Calculations on a neutral Pt-on-Mo antisite defect (Pt$_{\mathrm{Mo}}$) (site 5 of 5) in WMo$_8$Pt$_3$ (P2/m, #10) (relative to the pure elements, supercell of 24 atoms) with PET-OMAD-S (machine-learned potential) yield an energy of formation of -0.7 eV.
With r2SCAN, we obtain for a Na-for-Ca substitution (Na$_{\mathrm{Ca}}$) in CaRuO$_3$ (calcium ruthenium trioxide) (P6$_3$22, #182) (1 out of 6) a unit-cell parameter a of 5.491 Å, a unit-cell edge length c of 5.096 Å, an average bond length at the dopant site (6 nearest neighbors) of 2.408 Å and a change in average atomic volume of 0.147 %.